DFT results

crystal & system & method & remark & result \\
\hline
hydroxylated α-Al$_{2}$O$_{3}$(0001) surface with 15.3 bridging OH groups per nm² & surface O atom (bonded to H and Al, and to Si of the adsorbate; donating an H bond to O; 0.3 Å above the adsorbate-free surface's top heavy atom) beside intact adsorbed SiF4, adsorbed at an areal density of 0.73/nm² & r²SCAN+rVV10 & a bond of the surface opens & O-H bond distance 1.01 Å; O-Al bond distance 1.98 Å; d(O–Si_ads) 1.72 Å; H-to-acceptor separation in the H bond donated to oxygen 1.69 Å \\
bare CoSi2(111), ending in a Si-Co-Si trilayer & O atom (in OH; bonded to H, and to Si of the surface) of reacted EtCOOH (split into C3H5O (on Co and Si) and OH (on Si)), coverage 0.91 per nm² & r²SCAN+rVV10 & other products may be lower & O-H bond distance 0.97 Å; interatomic distance of the O-Si bond (adsorbate to substrate) 1.66 Å; height along the surface normal, measured from the adsorbate-free slab's topmost heavy atom 1.6 Å \\
hydroxylated monoclinic HfO2(001), with 7.6 bridging OH per nm² & surface O atom (bonded to H and 2 Hf, and to Hf of the adsorbate; level with the adsorbate-free surface's top heavy atom) beside the adsorbed product of the step O-H* + Hf(NEtMe)4 → O-Hf(NEtMe)3* + HNEtMe, coverage 0.95 per nm² & r²SCAN+rVV10 & the product may have lower forms & O-H bond distance 0.96 Å; smallest bonded O–Hf distance 2.18 Å; length of the longest oxygen–hafnium bond 2.32 Å; d(O–Hf_ads) 2.20 Å \\
bare Ir(111) & O atom (bonded to H and O, and to Ir of the surface) of intact adsorbed H2O2, coverage 0.98 per nm² & r²SCAN+rVV10 & at best metastable, as a reacted form is lower & O-H bond distance 0.98 Å; bonded O–O distance 1.46 Å; interatomic distance of the O-Ir bond (adsorbate to substrate) 2.22 Å; height along the surface normal, measured from the adsorbate-free slab's topmost heavy atom 2.3 Å \\